Calculated properties

Pt₄Ge₃Sb₂Te₃ (space group P1̄, No. 2) by hybrid DFT (HSE06) (remark: without spin-orbit coupling) → calculated bandgap energy 0.00 eV
RuAsSe (space group P2₁/c, No. 14) by r2SCAN+rVV10 → net magnetic moment μ 0.00 Bohr magnetons per atom